Computed values

Sr2YIrO6 [P21/c] by DFT-r2SCAN => volume per atom 13.7 Å3/atom